Calculated properties

AgIBr₆ (Fm3̄m) | SevenNet-0 (machine-learned potential) | formation enthalpy: -0.14 eV per atom
Ba₂Cu₃S₅ (Cmmm) | MACE-MPA-0 (machine-learned potential) | formation enthalpy: -0.88 eV per atom
SnGe₂C (R3m) | r²SCAN+SOC (remark: doubtful: it includes the strain energy of another functional's geometry) | formation enthalpy: 0.46 eV per atom
VW2N3 (Cm) | AM05 (remark: doubtful: it includes the strain energy of another functional's geometry) | formation enthalpy: -0.82 eV per atom
Ag₂HgSnTe₄ (I4̄2m) | r²SCAN | formation enthalpy: -0.18 eV per atom
Lu₂NbPO₈ (P4̄2m) | mBEEF | formation enthalpy: -3.26 eV per atom
PdTeSe (P2₁/m) | PBEsol | formation enthalpy: -0.34 eV per atom
Zr₂PdAu (Fm3̄m) | HSE06 | formation enthalpy: -0.54 eV per atom
ScNbS₄ (P2/c) | LAK (remark: doubtful: it includes the strain energy of another functional's geometry) | formation enthalpy: -1.41 eV per atom
MgCdZnO3 (R3m) | PBEsol | formation enthalpy: -1.68 eV per atom
Zr₂Cu₂Ag₂InAl (P4̄m2) | optB88-vdW (remark: doubtful: it includes the strain energy of another functional's geometry) | formation enthalpy: -0.18 eV per atom
Rb₂CdZn₂O₄ (C2/m) | TPSS (remark: doubtful: it includes the strain energy of another functional's geometry) | formation enthalpy: -1.27 eV per atom
MgCd₄Te₃S₂ (Cm) | r²SCAN+D3(BJ) (remark: doubtful: it includes the strain energy of another functional's geometry) | formation enthalpy: -0.75 eV per atom
LaNiCu₂ (R3m) | SCAN (remark: doubtful: it includes the strain energy of another functional's geometry) | formation enthalpy: -0.20 eV per atom
KCaI2Br (Cmcm) | PET-OMat-S+D3(BJ) (machine-learned potential) | formation enthalpy: -2.00 eV per atom
Cs₂SI₄Br₂ (I4/mmm) | r²SCAN | formation enthalpy: -0.96 eV per atom
Bi₂OS₂ (Cmc2₁) | LDA | formation enthalpy: -0.84 eV per atom
Sr2Ni2Ru2SiGe3 (C2) | r²SCAN | formation enthalpy: -0.57 eV per atom
Ca₂Al₄SeS₇ (Pm) | r²SCAN | formation enthalpy: -1.61 eV per atom
HfGe (Cmcm) | MACE-MPA-0 (machine-learned potential) | formation enthalpy: -0.66 eV per atom
RuCuSn (P4/nmm) | LAK (remark: doubtful: it includes the strain energy of another functional's geometry) | formation enthalpy: 0.21 eV per atom
ZnSnBi2 (R3m) | LDA | formation enthalpy: 0.11 eV per atom
Cd₂Ag₃ (Immm) | SevenNet-l3i5 (machine-learned potential) | formation enthalpy: -0.07 eV per atom
Sc₂ZnGeN₄ (I4̄) | PET-OMAD-S (machine-learned potential) | formation enthalpy: -1.00 eV per atom